First-principles data

Compound & Space group & System & Method & Remark & Result \\
\hline
In-Ga-O in the amorphous phase (In:Ga at. ratio 3:1) & - & O atom (bonded to 2 In and 1 Ga; 2.89 Å from the defect) (the lower in coupling of 2 such) at an O vacancy holding one H (charge -1; as H on metal; the missing O was bonded to 1 In and 2 Ga; nearest metals Ga at 1.8 Å, In at 2.0 Å, Ga at 2.7 Å, Ga at 3.0 Å and Ga at 3.5 Å) & LAK on r2SCAN geometries & such values missed their lab check; a learned potential made the glass; it may ionize in a larger cell; metals trap two of the electrons, and in HSE06 such forms are almost never as stable as charge +1 & quadrupole coupling C_Q of ¹⁷O -4.76 MHz \\
gas-phase reaction SiHF3 → SiF2 + HF & - & - & transition-state theory on PBE0-D3(BJ) with Lindemann falloff & the same calculation in ωB97M-V missed its lab check on main-group rates & log10 of the rate constant in s⁻¹ (300 °C, in 100 Pa of N2) -17.9 \\
gas-phase reaction PH2(NEtMe) → PH2(NHMe) + C2H4 & - & - & ωB97M-V//PBE0-D3(BJ) & not checked against measurements & reaction enthalpy at 298 K 77.4 kJ/mol; Gibbs energy of reaction at 298 K and 1 bar 29 kJ/mol; Gibbs energy of reaction at 500 K and 1 bar -5 kJ/mol; Gibbs energy of reaction at 700 K and 1 bar -38 kJ/mol \\
gaseous Li(OH)⁻ & - & doublet, anion of: hydroxolithium & ωB97X-D3(BJ) & more diffuse functions might bind the anion more & zero-point energy 0.334 eV \\
Si(100)-(2×1), with one H on each dimer atom & - & reaction MoO2Br2 → MoO2Br* + Br* (opening one of the surface's Si-Si bonds), 1.18 nm² cell & rev-vdW-DF2//r2SCAN+rVV10 & not checked against measurements & reaction energy (from the separated reactants to the adsorbed products) 0.17 eV \\
C & Fd-3m & B on C's site next to a vacancy of C, charge -1, spin 1, about C3v symmetry, nucleus: B with 3 C at 1.57 Å, part of the defect, 2.58 Å from the atom with the most spin & r2SCAN on HSE06 geometries & in a test radical the isotropic part was over 25% off the all-electron value & isotropic ¹¹B hyperfine coupling a -16.6 MHz; axial ¹¹B hyperfine coupling b (A∥ = a + 2b) -2.42 MHz \\
the gas-phase dissociative electron attachment e⁻ + Ru(allyl)Br → RuBr⁻ + allyl & - & - & ωB97M-V//ωB97X-D3(BJ) & not checked against measurements & thermochemical threshold energy at 0 K 1.61 eV \\
K adatom on a free-standing 1H-MoS2 monolayer containing a single top-layer S vacancy & - & adsorbed from below & r2SCAN+rVV10 & - & Bader charge of K 0.90 e; Hirshfeld moment of K 0.00 μB; net spin moment 1 μB; shortest K-S distance 3.08 Å \\
freestanding (101)-oriented tetragonal HfO2 (P42/nmc) thin film with a thickness of 5 cation layers & - & H2O adsorbed on both surfaces at 1 per 45 Å² each, indexed to lattice parameters 3.6, 3.6 and 5.2 Å & one-shot HSE06 on r2SCAN+rVV10 orbitals and geometries & the same calculation in r2SCAN+rVV10 missed its lab check & surface energy (mean of both faces, relative to the crystal and free H2O at 0 K) 0.61 J/m²; energy change from the bare film (per H2O taken up, negative if favorable) -1.664 eV \\
wurtzite Al0.75Sc0.25N with Ga on 33.3% of the cation sites & - & stress-free, one quasi-random Al20Ga16Sc12N48 cell, single domain & GGA-PBEsol & not checked against measurements & elastic constant C11 300 GPa; elastic constant C12 140 GPa; elastic constant C13 122 GPa; elastic constant C33 246 GPa; elastic constant C44 87 GPa \\
dissociative attachment process e + As2H4 → AsH2 + AsH2⁻ in the gas phase & - & parent molecule: diarsane & ωB97M-V//ωB97X-D3(BJ) & not checked against measurements & thermochemical threshold energy at 0 K 0.78 eV \\
bare W(110) slab & - & reaction [C3H8N]* + Hf(NMe2)4 → NMe2* + [C3H8N]Hf(NMe2)3* (Hf(NMe2)4 = tetrakis(dimethylamido)hafnium) at a full inhibitor layer of trimethylamine (bound by NMe3 → C3H8N* + ½ H2; 3.4 per nm²), surface cell area 1.48 nm² & r2SCAN+rVV10 & not checked against measurements; a structure isn't fully relaxed; from a constrained structure, not a true saddle & transition-state energy (relative to the separated reactants) 1.85 eV; activation barrier (from the adsorbed state) 2.60 eV \\
clean anatase TiO2(001) & - & - & HSE06 ΔSCF on r2SCAN+rVV10 geometries & the real surface's full reconstruction is left out; the substrate's Ti line converged slowly; its calibration, in a metal, may not carry over & core-level Ti 2p3/2 binding energy (interior line, about 4 Å deep, from the vacuum level, calibrated to one measured line) 463.15 eV \\
gaseous WF(OH) & - & name: fluoro(hydroxo)tungsten & ωB97M-V//ωB97X-D3(BJ) & not checked against measurements & anion vertical detachment energy 1.14 eV \\
OH-terminated amorphous SiO2 (4.1 OH nm⁻²) & - & reaction [C2H3O2]* + Hf(NMe2)4 → NMe2* + [C2H3O2]Hf(NMe2)3 (Hf(NMe2)4 = tetrakis(dimethylamido)hafnium) at a full inhibitor layer of acetic acid (bound by AcOH + OH* → C2H3O2* + H2O; 3.4 per nm²), surface cell area 1.45 nm², p = 10 Pa & transition-state theory on ωB97M-V//r2SCAN+rVV10 & not checked against measurements; from a constrained structure, not a true saddle; one patch of a glass that a learned potential made; the slab has a lower form; with estimated vibrations & log10 of the net rate per site in s⁻¹, ignoring competing reactions (150 °C) 4.1; log10 of the net rate per site in s⁻¹, ignoring competing reactions (250 °C) 4.0; log10 of the net rate per site in s⁻¹, ignoring competing reactions (350 °C) 3.1 \\
β-Si3N4(0001) bearing 6.0 NH2 groups and 6.0 NH groups per nm² & - & reaction N-SiH(NMe2)2* + N2H4 → N-SiH(NMe2)(NHNH2)* + HNMe2 (co-reactant's ligand exchange; following N-H* + SiH(NMe2)3 → N-SiH(NMe2)2* + HNMe2; the grafted Si is bonded to one NH of the surface), 1.50 nm² supercell & transition-state theory on rev-vdW-DF2//r2SCAN+rVV10 & r2SCAN+rVV10 missed its lab check on barriers; a higher saddle may lie on the way & log10 of the rate constant of crossing the barrier in s⁻¹ (from the adsorbed state, 300 °C) -0.5; log10 of the rate constant of crossing the barrier in s⁻¹ (from the adsorbed state, 400 °C) 1.3 \\
amorphous Al2O3 with 7.2 OH per nm² & - & full inhibitor layer of N,N-dimethylaniline (bound by PhNMe2 → PhNMe2*), 1.11 nm² cell, 0.9 molecules per nm² & r2SCAN+rVV10 & another form might fill its gaps; one patch of a glass that a learned potential made; the slab has a lower form; this layer may not form & fraction of the surface covered by the molecules' van der Waals spheres 0.43; diameter of the widest opening 6.0 Å; mean height of the molecules' top atoms above the surface 2.6 Å \\
hydrogen-passivated (2×1) reconstruction of the silicon (001) surface, outside the reaction site & - & reaction GeH4(g) → GeH3* + H* (dissociative adsorption) at the two atoms of one dimer (bare Ge and bare Ge), 2.36 nm² supercell & transition-state theory on r2SCAN+rVV10 & this method missed its lab check on barriers & log10 of the rate of crossing the barrier in s⁻¹ (from the gas at 1 Torr, per free site, 400 °C) 1.1; log10 of the rate of crossing the barrier in s⁻¹ (from the gas at 1 Torr, per free site, 600 °C) 1.6; log10 of the rate of crossing the barrier in s⁻¹ (from the gas at 1 Torr, per free site, 800 °C) 2.0; log10 of the rate of crossing the barrier in s⁻¹ (from the gas at 1 Torr, per free site, 1000 °C) 2.3; log10 of the rate constant of crossing the barrier in s⁻¹ (from the adsorbed state, 400 °C) 8.3; log10 of the rate constant of crossing the barrier in s⁻¹ (from the adsorbed state, 600 °C) 9.2 \\
isolated Ca atom dissolved in bond-switching-generated amorphous SiO2 of standard density & - & averaged over the lowest-energy site in each cell & DD-PBE0 on r2SCAN geometries & not checked against measurements; the glass is a bond-switching model & transition level above valence band (+2/0) 6.73 eV \\
Σ = 33 (441)[1-10] symmetrical tilt GB in CsCl-type IrAl & - & - & GGA-PBEsol & not checked against measurements & work of separation 3.25 J/m² \\
RhSi & Pnma, #62 & random distribution of Rh on the Si sublattice, c = 6.0/100 per lattice site, or 12% relative to Si sites only & GGA-PBEsol & many defects may have changed form on relaxing; a cell changed shape, which a film might not allow & typical distance from Si to the nearest Si 2.66 Å; typical distance from Si to the nearest Rh 2.37 Å; typical distance from Rh to the nearest Rh 2.74 Å \\
Pca2₁ HfO2 with 18.8% In on cation sites, compensated by vacancies on 4.69% of O sites & - & fully relaxed, single Hf26In6O61 SQS & GGA-PBEsol & not checked against measurements & Hill bulk modulus 195 GPa; Hill shear modulus 81 GPa \\
an isolated pair of neutral Li and S atoms & - & lowest electronic state found, classical scattering by the repulsive part of the potential, by centre-of-mass energy & scalar-relativistic MP2 & not checked against measurements & momentum-transfer cross section (at 100 eV) 1.39 Å²; momentum-transfer cross section (at 300 eV) 0.672 Å² \\
1L-PtS2 on polar 1L-Ga2S3 (α-In2Se3 type) & - & 1×1/1×1 stacking, polar layer strained to match, polarization pointing toward PtS2 on its tetrahedral side & optB86b-vdW & not checked against measurements & valence band maximum relative to the vacuum above -5.567 eV; conduction band minimum relative to the vacuum above -4.726 eV \\
Ta(CH3)2(NH2)Cl2_ad + H_ad → Ta(CH3)(NH2)Cl2_ad + CH4_ad on TaN(10-11) (ε phase, N-terminated) & - & - & optB88-vdW//rev-vdW-DF2 & this method puts whole depositions too far uphill & reaction energy (each species adsorbed separately) -0.13 eV \\
P-doped Rh Σ5 (310)[001] symmetric tilt grain boundary (fcc) & - & solute concentration at the boundary of 1 atom/0.91 nm² & RPBE & the same calculation in r2SCAN missed its lab check & segregation energy from a substitutional site in bulk Rh (negative if bound) (most stable site) -1.73 eV \\
dissociation of gaseous Si2F6 into two SiF3 fragments & - & parent molecule: hexafluorodisilane & PBE0-D3(BJ)//ωB97X-D3(BJ) & not checked against measurements & bond dissociation energy at 0 K 3.53 eV \\
Mn at the Σ19 symmetric tilt grain boundary of bcc Mo with boundary plane (116) and tilt axis [1-10] & - & solute concentration at the boundary of 1 atom/0.61 nm² & r²SCAN & not checked against measurements & free-surface segregation energy from a substitutional site in bulk Mo (negative if bound) (solute left where the cleavage finds it) -1.16 eV \\
carbon–tellurium neutral-atom pair in isolation & - & lowest-energy electronic solution found, vs. two non-interacting atoms & scalar-relativistic ωB97M-V & not checked against measurements & interaction energy (0.15 Å apart) 10230.6 eV; interaction energy (0.2 Å apart) 5965.6 eV; interaction energy (0.25 Å apart) 3712.4 eV; interaction energy (0.3 Å apart) 2441.1 eV; interaction energy (0.35 Å apart) 1693.4 eV; interaction energy (0.4 Å apart) 1226.6 eV \\
zincite (ZnO) & - & point defect Au_Zn, charge state -1, off-center Au, free-carrier scattering neglected, defect concentration 1×10²⁰ cm⁻³ & PBEsol (partly with r2SCAN force constants) + T-matrix and Boltzmann transport & the same calculation in r2SCAN missed its lab check on dopants that give free carriers; the defect's scattering is probably a little low & lattice thermal conductivity at 300 K (perpendicular to c) 21.2 W/(m K); lattice thermal conductivity at 300 K (along c) 25.6 W/(m K) \\
Ga-Zn-O in the amorphous phase (Ga:Zn at. ratio 1:5) & - & O atom (neighbours Zn at 1.90 Å (which has 4 O), Zn at 1.94 Å (5 O), Zn at 1.97 Å (4 O); 2.48 Å from the defect) at interstitial H (charge 0; as H on metal; nearest metals Zn at 1.7 Å, Zn at 1.8 Å, Zn at 2.4 Å, Zn at 2.7 Å and Zn at 3.4 Å) & HSE06 on r2SCAN geometries & a learned potential made the glass; the structure isn't a minimum in HSE06; this form is never the stable one in HSE06 & isotropic ¹⁷O hyperfine coupling -22.0 MHz; principal ¹⁷O hyperfine value (smallest in size) 7.4 MHz; principal ¹⁷O hyperfine value (middle in size) 8.1 MHz; principal ¹⁷O hyperfine value (largest in size) -81.4 MHz \\
Al(CH3CH(CH2)CH3)(acac) adsorbed on Al/Ni-terminated NiAl(110) & - & acac: acetylacetonate & RPBE//rev-vdW-DF2 & the same calculation in rev-vdW-DF2 missed its lab check & formation energy (against Al(s), CH4(g), H2O(g) and H2(g)) 7.60 eV \\